First-principles data

Crystal & Case & Functional & Remark & Length of the shortest of 5 scissile Co–C bonds in the TS geometry [Å] & Length of the longest of 5 scissile Co–C bonds in the TS geometry [Å] & Lower bound on the imaginary frequency of the transition state [cm-1] \\
\hline
clean cobalt (0001) surface & reaction CoCp2 → Co(C5H5)* + C5H5* (dissociative adsorption), 0.84 nm² slab cell & r²SCAN+rVV10 & the saddle covers only part of the step & 2.15 & 2.73 & 88 \\